PbMnS₃ [P6₃mc, No. 186] was studied in DFT (PBE), where its atomic volume equals 21.4 Å3/atom.
Within PET-OMat-S (machine-learned potential), FeCo₂PtB₄ [Pm, No. 6] is found to have an atomic volume of 8.6 Å3/atom.
Within PBE+D3(BJ), HfCl₃ [P-31m, No. 162] is found to have an atomic volume of 23.5 Å3/atom.
Within GFN1-xTB (tight binding), HfSi₄C₅ [P3m1, No. 156] is found to have an atomic volume of 12.3 Å3/atom.